Relaxed structures from a DFT study of interstitial O near the interface of HfO2/SiO2 on Si(001)

They can include metastable forms and reference structures, such as a clean host or a free molecule. Learned potentials proposed many of the starting structures, and made any amorphous part.

A periodic cell (H4Hf33O131Si122, charge -2), relaxed in r2SCAN:
290
Lattice="10.8885 0 0 0 10.8885 0 1.0762 -0.3654 37.9438" pbc="T T T"
O 2.87 2.72 0.175
O 8.331 8.106 0.219
Si 9.482 9.255 0.236
Si 4.05 3.847 0.275
Si 2.024 7.034 0.344
Si 1.607 1.718 0.414
Si 4.126 9.379 0.404
Si 7.532 1.783 0.543
Si 7.218 6.955 0.484
Si 9.205 3.569 0.589
Si 0.266 8.136 1.519
Si 2.85 0.041 1.605
Si 5.7 2.773 1.636
Si 8.512 0.012 1.696
Si 3.048 5.459 1.705
Si 5.654 8.186 1.732
Si 0.119 2.756 1.849
Si 8.332 5.372 1.787
Si 4.298 1.371 2.962
Si 9.81 6.787 2.98
Si 1.551 9.518 2.984
Si 7.059 9.568 3.029
Si 6.949 4.092 3.147
Si 1.583 4.153 3.057
Si 4.361 6.798 3.117
Si 9.802 1.286 3.185
Si 5.655 0.021 4.371
Si 2.953 2.733 4.361
Si 8.37 2.698 4.433
Si 0.238 5.485 4.428
Si 2.933 8.182 4.377
Si 8.428 8.16 4.352
Si 5.668 5.461 4.52
Si 0.28 10.828 4.479
Si 1.63 1.367 5.774
Si 7.003 1.356 5.775
Si 4.273 4.077 5.79
Si 9.757 4.086 5.764
Si 1.59 6.839 5.774
Si 7.082 6.831 5.79
Si 4.309 9.538 5.752
Si 9.757 9.492 5.783
Si 2.975 0.015 7.149
Si 8.386 -0.01 7.106
Si 0.239 2.723 7.122
Si 5.659 2.727 7.129
Si 2.934 5.467 7.127
Si 5.687 8.186 7.127
Si 8.416 5.446 7.152
Si 0.228 8.155 7.155
Si 4.337 1.378 8.516
Si 9.741 1.357 8.468
Si 1.585 4.111 8.486
Si 7.022 4.08 8.489
Si 4.32 6.806 8.485
Si 9.766 6.803 8.53
Si 1.593 9.527 8.489
Si 7.051 9.541 8.499
Si 11.082 -0.023 9.824
Si 8.371 2.705 9.844
Si 2.98 2.783 9.834
Si 2.976 8.181 9.847
Si 5.717 0.025 9.861
Si 5.674 5.444 9.857
Si 11.12 5.439 9.88
Si 8.391 8.171 9.876
Si 1.587 1.378 11.072
Si 9.705 4.081 11.194
Si 1.611 6.82 11.208
Si 7.013 6.81 11.226
Si 4.375 9.54 11.192
Si 7.049 1.361 11.283
Si 4.344 4.104 11.273
Si 9.731 9.534 11.262
Si 2.992 0.088 12.406
Si 11.085 2.654 12.43
Si 8.359 5.45 12.583
Si 2.992 5.52 12.601
Si 5.701 8.188 12.625
Si 11.14 8.174 12.572
Si 8.352 -0.039 12.689
Si 5.704 2.729 12.665
Si 1.556 4.044 13.701
Si 1.695 9.607 13.748
Si 4.302 1.315 13.942
Si 9.809 1.32 13.922
Si 9.762 6.814 13.92
Si 4.276 6.932 14.044
Si 7.034 4.114 14.052
Si 7.022 9.485 14.149
Si 2.645 2.531 15.077
Si 10.969 5.186 15.069
Si 0.578 0.181 15.168
Si 8.756 2.948 15.207
Si 3.297 8.779 15.241
Si 5.867 5.781 15.316
Si 5.12 10.403 15.252
Si 8.278 7.856 15.447
O 1.584 1.397 15.582
O 9.876 4.079 15.641
O 7.1 6.767 15.728
H 0.885 5.813 16.137
O 3.05 3.355 16.403
O 8.246 2.152 16.53
H 5.411 -0.048 16.645
O 11.223 10.255 16.559
O 5.097 5.483 16.707
O 2.493 8.664 16.681
O 8.963 8.131 16.902
Si 1.313 9.392 17.567
O 6.497 3.595 17.682
O 10.085 5.96 17.935
Si 7.871 2.779 17.998
Si 2.61 3.417 17.975
O 1.093 4.031 18.081
Si 5.356 4.679 18.094
Si 9.803 7.538 18.189
O 11.238 8.288 18.236
O 9.236 3.556 18.432
O 2.694 1.935 18.573
O 3.872 4.234 18.604
Si 10.519 4.554 18.653
O 2.001 10.32 18.677
O 7.418 1.675 19.041
O 6.064 5.527 19.251
Si 2.087 0.805 19.556
O 8.961 7.761 19.559
O 0.565 1.299 19.853
O 6.61 10.236 19.943
O 4.254 8.084 19.994
O 10.7 4.803 20.215
Si 7.51 0.64 20.287
O 9.114 0.323 20.385
Si 6.385 5.192 20.815
O 2.926 0.639 20.906
Si 10.392 1.05 21.032
O 7.812 4.486 21.073
Hf 5.778 8.849 21.114
Si 3.321 7.529 21.224
Si 9.084 8.019 21.178
O 3.243 5.898 21.276
O 5.222 4.205 21.384
O 6.353 6.663 21.494
O 1.864 8.12 21.509
O 10.309 8.911 21.542
O 7.1 1.282 21.694
Hf 9.68 4.503 21.843
O 10.049 2.445 21.864
O 7.733 8.603 21.916
Si 3.787 4.565 22.027
O 9.245 6.599 22.01
O 2.791 3.298 22.107
O 11.04 0.26 22.289
O 4.306 8.158 22.374
O 5.214 10.433 22.564
Hf 3.231 1.056 22.85
Hf 0.861 9.158 22.875
O 11.287 4.894 23.118
Hf 7.523 6.735 23.312
O 2.607 10.042 23.379
Hf 6.489 0.894 23.546
O 1.603 1.875 23.675
O 4.89 2.086 23.656
O 3.747 4.866 23.666
O 6.459 5.089 23.767
Hf 10.443 1.577 23.904
O 8.862 4.895 23.931
O 8.392 2.041 24.004
Hf 1.884 3.891 24.09
O 5.976 7.66 24.221
Hf 4.44 9.156 24.183
O 3.421 7.31 24.428
O 11.545 7.809 24.41
O 10.607 -0.191 24.731
Hf 10.431 6.071 24.704
O 8.771 7.476 24.774
Hf 7.482 3.654 24.945
Hf 4.975 5.989 24.941
O 6.248 10.164 24.86
O 3.705 0.48 25.168
O 10.997 3.126 25.2
O 1.352 5.518 25.5
O 6.559 1.677 25.598
O 2.721 3.104 25.847
O 5.584 4.078 25.812
Hf 4.572 2.276 25.954
Hf 2.189 7.353 25.956
O 3.772 8.876 26.215
O 6.704 6.264 26.343
O 8.605 9.764 26.524
O 3.776 5.963 26.591
O 9.782 6.03 26.608
Hf 8.279 7.585 26.748
Hf 10.507 10.497 26.72
Hf 6.794 10.626 26.729
O 1.204 9.14 26.835
O 1.429 0.861 26.885
O 7.962 3.743 26.881
Hf 3.01 10.529 26.931
O 9.92 1.53 27.009
Hf 0.921 2.795 27.06
O 4.766 0.731 27.439
O 6.512 8.784 27.584
Hf 6.443 4.869 27.8
O 4.977 3.307 28.1
O 1.925 6.976 28.131
O 9.89 7.921 28.092
O 7.328 1.056 28.21
O 10.38 3.933 28.205
Hf 8.854 2.514 28.346
O 2.255 3.793 28.332
Hf 3.256 5.559 28.495
O 7.965 6.092 28.559
Hf 9.893 5.862 28.739
O 5.179 6.287 28.892
O 2.668 9.76 28.908
O 10.561 10.365 28.86
Hf 11.637 8.543 28.957
Hf 5.642 1.744 29.201
O 0.893 1.879 29.413
O 7.225 3.421 29.404
Hf 5.755 8.246 29.365
O 5.407 10.408 29.72
O 3.731 1.467 29.916
O 11.032 6.923 30.137
Hf 2.36 2.929 30.196
O 9.229 1.882 30.278
O 2.963 5.039 30.424
O 7.346 8.145 30.396
Hf 3.58 10.325 30.518
Hf 10.853 0.494 30.564
O 9.488 4.631 30.773
O 4.357 8.396 30.868
O 11.721 9.352 30.894
O 5.805 2.495 31.253
Hf 7.879 3.221 31.358
O 1.944 0.814 31.631
O 1.034 3.677 31.644
Si 10.547 4.467 31.965
Si 7.679 8.387 31.951
O 7.07 4.913 32.102
Hf 11.125 7.829 32.1
O 3.442 3.312 32.151
O 9.134 7.829 32.249
O 9.858 0.111 32.3
O 2.356 7.17 32.259
O 7.438 9.941 32.311
Hf 2.468 5.138 32.443
Si 4.804 2.562 32.532
O 11.196 5.777 32.645
O 7.764 1.704 32.651
O 3.213 9.798 32.716
O 6.473 7.579 32.79
Si 8.38 0.245 32.912
Hf 4.034 7.906 32.911
Si 2.748 0.437 33.003
O 4.266 1.078 32.952
O 4.715 5.907 32.968
O 9.774 3.544 33.096
Si 6.36 5.92 33.103
O 5.431 3.289 33.865
O 11.198 8.68 33.925
O 1.934 0.739 34.341
O 2.418 5.164 34.431
O 8.231 0.047 34.547
O 7.177 5.818 34.527
Si 9.982 3.408 34.734
O 3.406 7.598 34.812
O 11.502 2.847 35.111
O 8.791 2.486 35.299
O 9.633 4.879 35.31
O 9.261 7.437 35.273
Si 10.763 8.106 35.345
Si 1.954 1.923 35.447
O 3.481 2.517 35.38
Si 5.104 2.78 35.378
Si 2.441 6.432 35.419
Si 8.483 6.031 35.469
Si 7.802 1.221 35.557
O 6.191 1.559 35.57
O 11.828 6.962 35.769
O 5.433 3.797 36.625
O 10.805 9.205 36.594
O 1.864 1.238 36.928
O 2.886 5.87 36.898
O 7.867 5.972 36.985
O 8.155 0.745 37.064
H 5.855 9.589 37.144
H 10.79 3.646 37.221
O 4.12 7.879 37.881

A periodic cell (H4Hf33O131Si122), relaxed in HSE06:
290
Lattice="10.8885 0 0 0 10.8885 0 1.0762 -0.3654 37.9438" pbc="T T T"
O 2.877 2.718 0.162
O 8.339 8.105 0.217
Si 4.051 3.845 0.291
Si 9.481 9.259 0.267
Si 1.616 1.723 0.431
Si 2.023 7.048 0.371
Si 4.123 9.384 0.422
Si 7.218 6.969 0.504
Si 7.526 1.794 0.583
Si 9.196 3.569 0.623
Si 0.265 8.145 1.543
Si 2.851 0.047 1.621
Si 8.507 0.013 1.714
Si 5.693 2.781 1.662
Si 3.048 5.461 1.714
Si 5.653 8.194 1.747
Si 8.328 5.383 1.803
Si 0.124 2.76 1.859
Si 4.294 1.376 2.979
Si 9.809 6.792 2.995
Si 1.552 9.528 2.998
Si 7.058 9.571 3.046
Si 1.584 4.158 3.067
Si 4.364 6.799 3.124
Si 9.806 1.289 3.192
Si 6.947 4.103 3.161
Si 5.656 0.028 4.379
Si 2.953 2.74 4.371
Si 8.374 2.705 4.432
Si 0.24 5.49 4.434
Si 2.938 8.189 4.379
Si 8.43 8.166 4.363
Si 5.668 5.469 4.532
Si 0.283 10.835 4.489
Si 1.633 1.373 5.78
Si 7.008 1.364 5.774
Si 4.276 4.082 5.796
Si 9.76 4.09 5.764
Si 1.595 6.847 5.773
Si 7.085 6.837 5.797
Si 4.312 9.543 5.753
Si 9.762 9.497 5.788
Si 2.982 0.021 7.146
Si 8.392 0.001 7.101
Si 0.242 2.73 7.12
Si 5.665 2.733 7.127
Si 2.938 5.477 7.124
Si 8.422 5.45 7.15
Si 5.691 8.195 7.125
Si 0.236 8.161 7.152
Si 4.343 1.384 8.51
Si 9.746 1.364 8.463
Si 1.589 4.12 8.475
Si 7.03 4.084 8.484
Si 4.325 6.815 8.479
Si 9.775 6.809 8.521
Si 1.603 9.531 8.484
Si 7.059 9.551 8.488
Si 5.728 0.032 9.849
Si 11.091 -0.018 9.81
Si 8.38 2.711 9.838
Si 2.983 2.793 9.817
Si 5.682 5.452 9.841
Si 2.985 8.188 9.844
Si 11.129 5.447 9.868
Si 8.402 8.183 9.856
Si 1.591 1.388 11.051
Si 4.348 4.114 11.248
Si 9.717 4.09 11.18
Si 1.617 6.825 11.198
Si 7.026 6.822 11.198
Si 4.394 9.546 11.181
Si 9.743 9.539 11.245
Si 7.059 1.362 11.271
Si 3.009 0.106 12.374
Si 11.09 2.658 12.414
Si 5.709 2.743 12.63
Si 3 5.524 12.581
Si 8.375 5.473 12.554
Si 5.728 8.191 12.606
Si 11.144 8.177 12.56
Si 8.37 -0.039 12.671
Si 1.569 4.042 13.681
Si 1.711 9.621 13.705
Si 4.316 1.333 13.909
Si 9.807 1.331 13.91
Si 9.772 6.814 13.919
Si 7.041 4.137 13.999
Si 4.295 6.934 14.011
Si 7.06 9.477 14.133
Si 10.972 5.167 15.043
Si 0.597 0.195 15.118
Si 2.657 2.531 15.056
Si 8.736 2.974 15.169
Si 3.352 8.812 15.158
Si 5.16 10.421 15.187
Si 5.876 5.778 15.286
Si 8.283 7.833 15.461
O 1.6 1.398 15.572
O 9.875 4.069 15.631
O 7.086 6.769 15.748
H 0.89 5.771 16.124
O 3.053 3.345 16.405
O 8.145 2.239 16.503
O 11.244 10.247 16.509
H 5.417 -0.055 16.597
O 2.613 8.746 16.647
O 5.113 5.421 16.681
O 8.956 8.049 16.958
Si 1.353 9.378 17.464
O 6.573 3.715 17.936
O 10.115 5.847 17.908
Si 7.882 2.773 18.009
Si 2.638 3.386 17.966
Si 5.344 4.74 18.119
Si 9.924 7.436 18.116
O 11.356 8.171 18.054
O 1.131 3.983 18.166
O 2.706 1.89 18.549
O 9.296 3.425 18.483
O 3.889 4.204 18.629
Si 10.539 4.473 18.675
O 1.924 10.271 18.685
O 7.398 1.589 18.969
O 5.887 5.762 19.255
Si 2.055 0.777 19.502
O 9.345 7.632 19.646
O 0.572 1.319 19.898
O 6.675 10.104 19.855
Si 7.521 0.564 20.197
O 10.626 4.774 20.247
O 9.122 0.304 20.332
O 2.916 0.587 20.841
Si 6.412 5.463 20.759
O 0.714 7.186 20.93
Si 10.342 1.078 21.009
O 7.79 4.678 20.971
Si 9.981 7.598 21.131
Hf 5.876 9.062 21.302
O 6.502 6.99 21.387
O 5.289 4.529 21.486
O 7.011 1.106 21.622
O 3.026 5.818 21.632
O 4.079 8.259 21.825
O 9.951 2.445 21.852
Hf 9.59 4.466 21.867
O 1.454 7.935 21.894
O 9.985 8.92 21.988
O 2.982 3.175 22.133
Si 3.853 4.511 22.163
O 9.245 6.562 22.189
O 10.905 0.311 22.316
Si 2.934 7.261 22.307
O 4.948 10.513 22.587
Hf 3.195 1.053 22.732
O 7.226 9.16 22.665
O 11.308 4.85 23.1
Hf 7.413 7.198 23.318
Hf 11.359 9.423 23.328
O 2.394 9.976 23.289
Hf 6.555 0.701 23.53
O 1.548 1.88 23.591
O 4.942 1.977 23.645
O 3.815 4.758 23.803
Hf 10.378 1.657 23.905
O 6.696 5.299 23.875
O 3.048 7.356 23.942
O 8.335 1.869 23.967
O 9.032 4.47 24.003
Hf 1.844 3.852 24.14
O 5.612 7.642 24.175
Hf 4.238 9.258 24.15
O 11.338 7.808 24.612
Hf 10.316 5.951 24.726
O 10.58 -0.171 24.761
O 8.659 7.4 24.849
O 6.031 10.124 24.944
Hf 7.48 3.57 24.963
Hf 5.086 5.877 25.042
O 3.588 0.345 25.066
O 11.041 3.055 25.258
O 1.286 5.475 25.459
O 6.583 1.597 25.564
Hf 4.536 2.151 25.703
O 5.571 3.981 25.825
O 2.727 3.017 25.852
Hf 2.039 7.311 25.978
O 3.567 8.778 26.032
O 6.634 6.283 26.45
O 3.679 6.056 26.467
O 8.559 9.761 26.515
O 9.744 5.996 26.639
Hf 6.752 -0.241 26.766
Hf 10.447 10.466 26.84
O 1.409 0.787 26.898
O 7.931 3.728 26.889
Hf 8.254 7.568 26.859
O 1.167 9.127 26.867
Hf 2.955 10.475 26.932
O 9.897 1.493 27.046
Hf 0.923 2.729 27.146
O 4.678 0.822 27.346
O 6.48 8.81 27.604
Hf 6.507 4.897 27.945
O 1.869 6.899 28.055
O 9.91 7.926 28.086
O 7.24 1.115 28.216
O 10.367 3.911 28.211
O 2.239 3.78 28.304
Hf 8.839 2.507 28.386
O 4.912 3.624 28.413
Hf 3.327 5.494 28.46
O 8.009 6.139 28.615
Hf 9.947 5.847 28.78
O 5.166 6.374 28.867
O 2.717 9.702 28.877
O 10.564 10.342 28.892
Hf 11.674 8.513 28.984
Hf 5.574 1.851 29.218
O 0.901 1.879 29.388
O 7.283 3.465 29.432
Hf 5.73 8.319 29.414
O 5.359 10.469 29.676
O 3.699 1.497 29.898
O 11.063 6.933 30.134
Hf 2.345 2.981 30.2
O 9.244 1.875 30.28
O 2.864 5.111 30.355
O 7.343 8.211 30.397
Hf 3.555 10.355 30.533
Hf 10.869 0.501 30.604
O 9.541 4.639 30.778
O 4.367 8.474 30.908
O 0.883 9.365 30.888
O 5.845 2.478 31.251
Hf 7.92 3.236 31.417
O 1.929 0.842 31.625
O 1.066 3.687 31.681
O 3.518 3.4 32.048
Si 10.584 4.49 31.992
Si 7.703 8.41 31.955
O 7.066 4.92 32.105
Hf 11.155 7.861 32.15
O 9.165 7.85 32.199
O 9.872 0.112 32.303
O 2.392 7.216 32.275
O 7.463 9.955 32.336
Si 4.821 2.596 32.52
Hf 2.518 5.192 32.457
O 11.238 5.811 32.63
O 7.804 1.71 32.658
O 3.204 9.843 32.716
O 6.503 7.593 32.781
Si 8.402 0.251 32.949
O 4.231 1.128 32.9
Si 2.729 0.474 33.012
O 4.729 5.956 32.956
Hf 4.052 7.957 32.976
O 9.782 3.583 33.104
Si 6.377 5.941 33.113
O 5.421 3.303 33.859
O 11.18 8.708 33.942
O 1.914 0.778 34.334
O 2.441 5.21 34.419
O 7.185 5.839 34.526
O 8.255 0.063 34.569
Si 9.99 3.43 34.763
O 3.414 7.624 34.829
O 11.512 2.878 35.114
O 8.8 2.496 35.282
O 9.625 4.9 35.312
O 9.26 7.452 35.261
O 3.485 2.524 35.352
Si 5.109 2.785 35.388
Si 2.445 6.456 35.444
Si 10.754 8.128 35.375
O 6.201 1.568 35.532
Si 1.956 1.944 35.47
Si 8.481 6.053 35.494
Si 7.811 1.239 35.581
O 11.827 6.978 35.737
O 5.439 3.789 36.63
O 10.809 9.209 36.615
O 1.879 1.249 36.93
O 2.875 5.897 36.909
O 7.862 5.998 36.993
O 8.149 0.788 37.084
H 10.748 3.625 37.236
H 5.846 9.589 37.155
O 4.116 7.887 37.895

A periodic cell (H4Hf33O131Si122), relaxed in HSE06:
290
Lattice="10.8885 0 0 0 10.8885 0 1.0762 -0.3654 37.9438" pbc="T T T"
O 2.876 2.718 0.164
O 8.339 8.105 0.218
Si 4.05 3.845 0.293
Si 9.48 9.258 0.269
Si 1.615 1.723 0.432
Si 2.022 7.048 0.372
Si 4.122 9.384 0.424
Si 7.217 6.969 0.506
Si 7.525 1.794 0.584
Si 9.195 3.569 0.624
Si 0.265 8.144 1.544
Si 2.85 0.047 1.622
Si 8.506 0.013 1.715
Si 5.692 2.781 1.663
Si 3.047 5.461 1.715
Si 5.653 8.194 1.748
Si 8.327 5.383 1.804
Si 0.123 2.76 1.861
Si 4.293 1.376 2.98
Si 9.808 6.792 2.996
Si 1.551 9.528 2.999
Si 7.057 9.571 3.047
Si 1.584 4.158 3.069
Si 4.363 6.799 3.126
Si 9.805 1.289 3.193
Si 6.946 4.103 3.163
Si 5.655 0.028 4.38
Si 2.952 2.74 4.373
Si 8.373 2.705 4.433
Si 0.239 5.49 4.436
Si 2.937 8.188 4.38
Si 8.429 8.166 4.364
Si 5.667 5.468 4.533
Si 0.282 10.835 4.491
Si 1.632 1.373 5.781
Si 7.007 1.364 5.775
Si 4.275 4.082 5.797
Si 9.759 4.09 5.765
Si 1.594 6.846 5.774
Si 7.084 6.837 5.798
Si 4.312 9.543 5.754
Si 9.761 9.497 5.789
Si 2.981 0.02 7.148
Si 8.391 0.001 7.102
Si 0.241 2.73 7.121
Si 5.664 2.733 7.128
Si 2.937 5.477 7.125
Si 5.69 8.195 7.127
Si 8.421 5.45 7.151
Si 0.235 8.161 7.153
Si 4.342 1.383 8.511
Si 9.746 1.363 8.464
Si 1.589 4.12 8.476
Si 7.029 4.084 8.485
Si 4.324 6.815 8.48
Si 9.774 6.809 8.522
Si 1.602 9.531 8.485
Si 7.058 9.551 8.489
Si 11.09 -0.019 9.811
Si 8.379 2.711 9.839
Si 2.983 2.793 9.819
Si 5.681 5.452 9.842
Si 2.985 8.188 9.845
Si 5.728 0.032 9.85
Si 11.128 5.446 9.87
Si 8.402 8.182 9.858
Si 1.59 1.387 11.052
Si 4.348 4.114 11.249
Si 9.716 4.09 11.182
Si 1.616 6.825 11.199
Si 7.026 6.822 11.199
Si 4.393 9.546 11.182
Si 9.743 9.538 11.246
Si 7.059 1.362 11.273
Si 3.008 0.106 12.375
Si 11.09 2.658 12.416
Si 5.709 2.743 12.632
Si 3 5.523 12.582
Si 8.374 5.472 12.556
Si 5.727 8.191 12.607
Si 11.144 8.176 12.561
Si 8.369 -0.04 12.673
Si 1.569 4.042 13.683
Si 1.711 9.621 13.707
Si 4.316 1.333 13.911
Si 9.806 1.331 13.912
Si 9.772 6.814 13.921
Si 7.04 4.136 14.001
Si 4.295 6.934 14.013
Si 7.059 9.476 14.134
Si 10.971 5.166 15.045
Si 0.596 0.195 15.119
Si 2.656 2.531 15.058
Si 8.736 2.973 15.171
Si 3.352 8.812 15.16
Si 5.159 10.421 15.189
Si 5.875 5.778 15.288
Si 8.283 7.833 15.462
O 1.6 1.397 15.573
O 9.875 4.069 15.632
O 7.086 6.769 15.75
H 0.889 5.771 16.126
O 3.053 3.345 16.407
O 8.146 2.238 16.506
O 11.243 10.247 16.511
H 5.416 -0.055 16.598
O 2.612 8.745 16.648
O 5.112 5.422 16.683
O 8.956 8.049 16.96
Si 1.353 9.378 17.465
O 6.574 3.716 17.936
O 10.116 5.847 17.91
Si 7.882 2.774 18.011
Si 2.638 3.386 17.968
Si 5.344 4.74 18.12
Si 9.924 7.435 18.117
O 11.355 8.171 18.056
O 1.132 3.983 18.169
O 9.297 3.425 18.485
O 2.706 1.89 18.551
O 3.89 4.203 18.631
Si 10.54 4.473 18.677
O 1.924 10.271 18.686
O 7.397 1.591 18.972
O 5.887 5.762 19.256
Si 2.055 0.776 19.503
O 9.344 7.632 19.648
O 0.572 1.318 19.899
O 6.674 10.104 19.857
Si 7.52 0.564 20.199
O 10.626 4.774 20.249
O 9.122 0.304 20.332
O 2.916 0.587 20.842
Si 6.411 5.463 20.76
O 0.713 7.185 20.931
Si 10.341 1.078 21.011
O 7.789 4.677 20.972
Si 9.98 7.597 21.133
Hf 5.875 9.063 21.303
O 6.502 6.99 21.388
O 5.288 4.53 21.487
O 7.01 1.105 21.624
O 3.024 5.817 21.634
O 4.077 8.258 21.822
O 9.95 2.445 21.854
Hf 9.589 4.465 21.869
O 1.453 7.935 21.895
O 9.985 8.92 21.989
O 2.982 3.174 22.134
Si 3.852 4.511 22.164
O 9.244 6.561 22.191
O 10.903 0.31 22.317
Si 2.933 7.261 22.308
O 4.947 10.512 22.588
Hf 3.195 1.053 22.733
O 7.225 9.159 22.666
O 11.307 4.85 23.101
Hf 7.412 7.198 23.32
Hf 11.358 9.422 23.33
O 2.393 9.975 23.29
Hf 6.554 0.7 23.532
O 1.547 1.879 23.591
O 4.942 1.976 23.647
O 3.814 4.758 23.804
Hf 10.377 1.657 23.906
O 6.695 5.299 23.877
O 3.047 7.356 23.943
O 8.335 1.869 23.968
O 9.032 4.469 24.005
Hf 1.843 3.852 24.141
O 5.611 7.642 24.176
Hf 4.237 9.258 24.152
O 11.338 7.808 24.614
Hf 10.315 5.951 24.727
O 10.579 -0.172 24.763
O 8.658 7.4 24.851
O 6.03 10.123 24.946
Hf 7.479 3.569 24.965
Hf 5.085 5.877 25.043
O 3.588 0.344 25.067
O 11.04 3.055 25.26
O 1.285 5.474 25.46
O 6.582 1.597 25.565
Hf 4.536 2.15 25.705
O 5.57 3.98 25.826
O 2.726 3.016 25.853
Hf 2.038 7.311 25.98
O 3.566 8.778 26.033
O 3.679 6.055 26.468
O 6.633 6.282 26.451
O 8.558 9.761 26.516
O 9.743 5.995 26.64
Hf 6.751 -0.242 26.768
Hf 10.446 10.465 26.842
O 1.408 0.786 26.9
O 7.931 3.727 26.891
Hf 8.253 7.568 26.861
O 1.167 9.126 26.868
Hf 2.954 10.474 26.934
O 9.897 1.493 27.047
Hf 0.923 2.729 27.147
O 4.678 0.822 27.348
O 6.48 8.809 27.605
Hf 6.506 4.897 27.946
O 1.868 6.898 28.056
O 9.909 7.926 28.087
O 7.24 1.115 28.218
O 10.366 3.91 28.212
O 2.239 3.779 28.305
Hf 8.839 2.506 28.388
O 4.911 3.623 28.414
Hf 3.326 5.493 28.461
O 8.009 6.139 28.616
Hf 9.947 5.846 28.781
O 5.165 6.373 28.868
O 2.716 9.701 28.878
O 10.563 10.341 28.893
Hf 11.673 8.513 28.985
Hf 5.574 1.851 29.219
O 0.9 1.878 29.39
O 7.282 3.465 29.434
Hf 5.729 8.318 29.416
O 5.359 10.468 29.677
O 3.698 1.496 29.899
O 11.063 6.932 30.136
Hf 2.344 2.98 30.201
O 9.244 1.874 30.282
O 2.863 5.11 30.357
O 7.342 8.21 30.398
Hf 3.555 10.354 30.534
Hf 10.868 0.5 30.606
O 9.54 4.638 30.78
O 4.366 8.473 30.909
O 0.882 9.364 30.89
O 5.844 2.477 31.252
Hf 7.919 3.235 31.418
O 1.928 0.841 31.626
O 1.065 3.686 31.682
O 3.517 3.4 32.049
Si 10.583 4.489 31.993
Si 7.702 8.409 31.956
O 7.066 4.92 32.106
O 9.164 7.849 32.201
Hf 11.154 7.86 32.151
O 9.871 0.111 32.305
O 2.391 7.215 32.276
O 7.463 9.954 32.337
Si 4.82 2.596 32.521
Hf 2.517 5.191 32.458
O 11.237 5.81 32.631
O 7.803 1.709 32.659
O 3.203 9.842 32.717
O 6.502 7.592 32.782
O 4.231 1.127 32.901
Si 8.401 0.25 32.95
Si 2.729 0.473 33.014
O 4.728 5.955 32.957
Hf 4.051 7.956 32.977
O 9.781 3.582 33.105
Si 6.376 5.94 33.114
O 5.421 3.303 33.86
O 11.179 8.707 33.943
O 1.914 0.777 34.336
O 2.441 5.21 34.42
O 7.184 5.839 34.527
O 8.253 0.062 34.571
Si 9.989 3.429 34.764
O 3.414 7.623 34.83
O 11.512 2.877 35.115
O 8.799 2.495 35.282
O 9.624 4.899 35.313
O 9.26 7.451 35.262
O 3.484 2.524 35.353
Si 5.108 2.785 35.389
Si 2.444 6.455 35.446
Si 10.753 8.127 35.376
O 6.201 1.568 35.533
Si 1.956 1.943 35.471
Si 8.48 6.053 35.495
Si 7.811 1.239 35.582
O 11.827 6.977 35.737
O 5.438 3.789 36.632
O 10.809 9.208 36.617
O 1.878 1.248 36.931
O 2.875 5.897 36.91
O 7.862 5.998 36.994
O 8.148 0.787 37.085
H 10.748 3.625 37.237
H 5.845 9.59 37.157
O 4.115 7.887 37.896
